Computed values

ordered Ta0.8Nb0.2Mo(101) surface (P4/mmm) (9.4 Å film) was studied in r²SCAN, where its nearest-neighbor distance averaged over all atoms equals 2.666 Å, its distance between the top and bottom atomic planes of the slab equals 8.463 Å and its shortest interatomic distance d_min equals 2.496 Å.
RuRb2I6(111) surface (Fm-3m) (19.1 Å film) was studied in r²SCAN, where its nearest-neighbor distance averaged over all atoms equals 2.981 Å, its distance between the top and bottom atomic planes of the slab equals 16.30 Å and its shortest interatomic distance d_min equals 2.702 Å.
CuRh2Mo(100) surface (I4/mmm) (7.7 Å film) was studied in r²SCAN, where its nearest-neighbor distance averaged over all atoms equals 2.584 Å, its distance between the top and bottom atomic planes of the slab equals 5.795 Å and its shortest interatomic distance d_min equals 2.537 Å.
Within PBEsol, a (100) surface slab of V5TaC4 (about 12 Å thick (on the ordered crystal's own axes), with W for the outermost V) is found to have a nearest-neighbor distance averaged over all atoms of 2.036 Å, a vertical distance between the top and bottom atoms of 10.80 Å and a distance from a substituent to the closest unsubstituted atom of the slab of 2.009 Å.
Within r²SCAN, NiY2Si2(010) surface (C2/m) (8.3 Å film) is found to have a nearest-neighbor distance averaged over all atoms of 2.547 Å, a distance between the top and bottom atomic planes of the slab of 6.396 Å and a shortest interatomic distance d_min of 2.235 Å.
Within r²SCAN, the (11-20) surface of BaSrPdAl (R3m) (8.8 Å film) is found to have a nearest-neighbor distance averaged over all atoms of 2.819 Å, a distance between the top and bottom atomic planes of the slab of 7.105 Å and a shortest interatomic distance d_min of 2.446 Å.
Within r²SCAN, the (110) surface of W5Mo3 (P4/mmm) (11.1 Å film) is found to have a nearest-neighbor distance averaged over all atoms of 2.676 Å, a distance between the top and bottom atomic planes of the slab of 8.829 Å and a shortest interatomic distance d_min of 2.648 Å.
SnPd2BaSb(010) surface (P21/m) (4.7 Å film) was studied in r²SCAN, where its nearest-neighbor distance averaged over all atoms equals 2.754 Å, its distance between the top and bottom atomic planes of the slab equals 2.830 Å and its shortest interatomic distance d_min equals 2.651 Å.
Within PBEsol, a (010) surface slab of Zn5Co2La (about 7 Å thick (on the ordered crystal's own axes), with Ga for the outermost Zn) is found to have a nearest-neighbor distance averaged over all atoms of 2.447 Å, a vertical distance between the top and bottom atoms of 6.032 Å and a distance from a substituent to the closest unsubstituted atom of the slab of 2.410 Å.
Within r²SCAN, TiSiC2(11-20) surface (R3m) (4.8 Å film) is found to have a nearest-neighbor distance averaged over all atoms of 1.884 Å, a distance between the top and bottom atomic planes of the slab of 3.363 Å and a shortest interatomic distance d_min of 1.793 Å.
SnYCsCl6(11-20) surface (P312) (3.6 Å film) was studied in PBEsol, where its nearest-neighbor distance averaged over all atoms equals 2.585 Å, its distance between the top and bottom atomic planes of the slab equals 3.360 Å and its shortest interatomic distance d_min equals 2.480 Å.
ZnCdMgTe3(010) surface (Imm2) (11.2 Å film) was studied in HSE06, where its nearest-neighbor distance averaged over all atoms equals 2.711 Å, its distance between the top and bottom atomic planes of the slab equals 9.474 Å and its shortest interatomic distance d_min equals 2.610 Å.
In3ZrHf3(0001) surface (P63/m) (7.5 Å film) was studied in r²SCAN, where its nearest-neighbor distance averaged over all atoms equals 3.004 Å, its distance between the top and bottom atomic planes of the slab equals 5.290 Å and its shortest interatomic distance d_min equals 2.935 Å.
VGe2(100) surface (I4/mmm) (4.9 Å film) was studied in PBEsol, where its nearest-neighbor distance averaged over all atoms equals 2.529 Å, its distance between the top and bottom atomic planes of the slab equals 3.448 Å and its shortest interatomic distance d_min equals 2.324 Å.
Sn6AuPd3(11-20) surface (R-3m) (4.4 Å film) was studied in r²SCAN, where its nearest-neighbor distance averaged over all atoms equals 2.695 Å, its distance between the top and bottom atomic planes of the slab equals 2.406 Å and its shortest interatomic distance d_min equals 2.653 Å.
Within PBEsol, ZnAgMn(100) surface (P4/nmm) (6.9 Å film) (remark: doubtful) is found to have a nearest-neighbor distance averaged over all atoms of 2.508 Å, a distance between the top and bottom atomic planes of the slab of 5.633 Å and a shortest interatomic distance d_min of 2.292 Å.